The (11-20) surface plane of titanium zirconium molybdenum carbide (Ti2ZrMoC4) (space group No. 160) (film 4.7 angstroms in thickness) was studied in PBEsol, where its electron work function equals 3.95 eV.

Sn2Si7C (space group No. 160) was studied in LDA, where its enthalpy of formation equals 0.25 eV atom⁻¹.

A Mn dopant on an Ir site in Cu3Au-type TiIr3 (1 of 24 replaced) was studied in HSE06, where its near-Fermi-level density of states (DOS, window half-width ≈ 0.4 eV) equals 0.501 states/eV per atom, its spin polarisation of the electronic states near the Fermi level equals -0.75 %, its cell spin magnetic moment equals 3.308 Bohr magnetons and its largest single-site spin moment (m_max) equals 3.994 Bohr magnetons.

Within r2SCAN, the (100) surface of Ga3Al2As5 (space group I-4m2) (4.0 Å film) is found to have a valence band maximum below the vacuum level of 5.65 eV.

A Sb dopant on a Se site (site 2 of 3) in TiMo3S5Se3 (space group No. 8) (1 of 6 replaced) was studied in r2SCAN+rVV10, where its energy of substitution equals 2.04 eV.

The (101) surface plane of Ti-Ni-Zn compound Ti4NiZn (space group No. 123) (film 11.4 angstroms in thickness) was studied in SevenNet-0 (machine-learned potential), where its surface energy σ equals 1.89 J/m2.

Within PET-MAD-S 1.6 (machine-learned potential), Pb substituting for Sc in Sc2C (space group P-3m1) (1 in 18) is found to have an energy of substitution of 1.37 eV.

Within HSE06, the Ca-Zr-Ir compound CaZrIr2 (space group No. 123) (remark: doubtful: it includes the strain energy of another functional's geometry) is found to have an enthalpy of formation of -0.73 eV atom⁻¹.